With PBEsol, we obtain for rock-salt ZrN (space group Fm-3m) a lattice constant a of 4.555 Å, a density of 7.397 g/cm³, a mean distance to the nearest neighbour of 2.277 Å and a mean distance from Zr to its 6 nearest neighbours of 2.277 Å. In the lab, it shows a = 4.567 Å (NaCl type) and a density of 7.3 g/cm³ (B1, X-ray). With PBEsol, we obtain for Zn2STe (space group P-4m2) (+1.2% biaxial strain in the (001) plane) a lattice constant a of 4.100 Å, a lattice constant c of 5.606 Å, a density of 5.118 g/cm³, a mean distance to the nearest neighbour of 2.436 Å, a shortest distance from Te to its first shell of neighbours of 2.592 Å and a longest distance from Te to its first shell of neighbours of 2.592 Å.